## unmodified aluminum (111), ordered monolayer of the carboxylic acid C11H5F17O2 (R-COOH → RCOO* + ½ H2, R = 1H,1H,2H,2H-perfluorodecyl), coverage 3.63 molecules nm⁻², 1 per surface cell
rev-vdW-DF2 results
remark: not checked against measurements
work function of the uncoated surface: 4.30 eV

## unmodified copper (110), ordered monolayer of the carboxylic acid C5H10O2 (R-COOH → RCOO* + ½ H2, R = butyl), coverage 4.46 molecules nm⁻², 2 per surface cell
r²SCAN+rVV10 on rev-vdW-DF2 geometries results
remark: not checked against measurements
work function of the uncoated surface: 4.55 eV

## bare Ag(111), ordered monolayer of the phosphonic acid C8H19O3P (R-PO(OH)2 → RPO3* + H2, R = octyl), 4.63 molecules per nm², 1 per cell
optB88-vdW on rev-vdW-DF2 geometries results
remark: not checked against measurements; noisy by about 0.05 eV
work function of the uncoated surface: 4.80 eV

## unmodified iridium (111), ordered monolayer of the alcohol C10H5F17O (R-OH → RO* + ½ H2, R = 1H,1H,2H,2H-perfluorodecyl), coverage 3.14 molecules nm⁻², 2 per surface cell
BEEF-vdW on rev-vdW-DF2 geometries results
remark: not checked against measurements
work function of the uncoated surface: 5.72 eV